Calculated properties

[r²SCAN+U] bismuth manganese tin oxide Bi2MnSnO6 (R3): bulk over shear modulus = 3.41, longitudinal sound speed = 3.88 km/s, transverse sound speed = 1.78 km/s, mean sound speed = 2.01 km/s, Debye temperature = 249 K, minimum lattice thermal conductivity = 0.72 W/(m K)
[r²SCAN] yttrium aluminum boride Y2AlB2 (Cmmm): wavelength (dip in reflectance) = 660 nm, reflectance (dip in reflectance) = 42 %
[r²SCAN] zirconium iron phosphide Zr2FeP (P2_1/m): mean spins with what they induce (Fe) = 1.73 μB
[r²SCAN+U] Mn6O5F7 (C2): nearest neighbours (Mn–O) = 1.83 Å, nearest neighbours (Mn–F) = 1.98 Å
[r²SCAN] CuCrTiS4 (Cm): Neel temperature = 24 K, mean field temperature = 43 K, Curie Weiss temperature = 11 K, magnon bandwidth = 16 meV, fastest magnon speed = 2.2 km/s, slowest magnon speed = 1.4 km/s; vs lab value: CuCrTiS4 (spinel, Fd-3m): Curie-Weiss temperature 4 K
[r²SCAN+rVV10 shifted to the HSE06 gap] strontium lead selenide Sr2PbSe3 (Immm): refractive index at 589 nm (along a) = 2.77, refractive index at 589 nm (along b) = 3.36, refractive index at 589 nm (along c) = 2.75
[r²SCAN] Ag2Zn9Al intermetallic (P4/mmm): interband ε2 (3 eV) = 9.1, interband ε2 (5 eV) = 2.1
[r²SCAN] CoPt9Cu2 (P4/mmm): states at the Fermi level = 0.79 per eV per atom
[r²SCAN] platinum aluminum silicide Pt2AlSi (P2_1/m): field gradient Vzz (Al) = 0.92 ×10²¹ V/m², field gradient's asymmetry (Al) = 0.84, quadrupole coupling size (Al) = 3.25 MHz, highest NQR line (Al) = 0.881 MHz, field gradient Vzz (Si) = 2.34 ×10²¹ V/m², field gradient's asymmetry (Si) = 0.89
[r²SCAN+rVV10] CoSeI (Pmmn): permittivity at 633 nm (ε1) = 7.4, permittivity at 633 nm (ε2) = 12
[r²SCAN] Y6CrGe2S14 (P1): electrons per atom (filled shells, S 3p) = 4.7, band centre from the valence band top (filled shells, S 3p) = -4.06 eV
[r²SCAN] FeRu6Al5 intermetallic (Immm): bulk modulus = 225 GPa
[r²SCAN] LaY2Ni2B2N3 (I4/mmm): nearest neighbours (B–N) = 1.45 Å, nearest neighbours (Ni–B) = 2.13 Å, nearest neighbours (La–N) = 2.50 Å, nearest neighbours (Y–N) = 2.50 Å
[HSE06] RbClF4 (C2/c): theoretical least direct gap = 5.67 eV, theoretical band gap with spin-orbit coupling = 5.64 eV
[r²SCAN] indium gallium fluoride In2GaF5 (P4/mmm): mean Bader basin volume (In) = 28.7 Å³, mean Bader basin volume (Ga) = 6.4 Å³, mean Bader basin volume (F) = 14.9 Å³
[r²SCAN] Hf2Nb4C3P3 (C2/c): plasma frequency = 3.38 eV, rms Fermi velocity = 4.96 ×10⁵ m/s, resistivity times mean free path = 22.2 ×10⁻¹⁶ Ω m², lowest plasma frequency = 3.08 eV, highest plasma frequency = 3.53 eV, resistivity times mean free path along best axis = 20.1 ×10⁻¹⁶ Ω m²